Calculated properties

With LAK on r2SCAN geometries, we obtain for an O atom (neighbours Zn at 1.92 Å (which has 3 O), Zn at 1.94 Å (4 O), In at 2.08 Å (5 O); 2.77 Å from the defect) at interstitial H (charge -1; as H on metal; nearest metals Zn at 1.8 Å, In at 1.9 Å, In at 2.8 Å, Ga at 2.8 Å and In at 3.1 Å) in low-density amorphous InGaZnO4 (5.24 g/cm³) (remark: such values missed their lab check; a learned potential made the glass; usually not the lowest form at this charge) a ¹⁷O C_Q of 3.47 MHz and an asymmetry parameter of the nuclear quadrupole interaction of 0.84.